Computed values

monoclinic HfSeS (space group P2/m, monoclinic)
functional: HSE03
remark: doubtful: it includes the strain energy of another functional's geometry
mixing enthalpy with respect to P-3m1 HfS2 and P-3m1 HfSe2: 2.707 meV/atom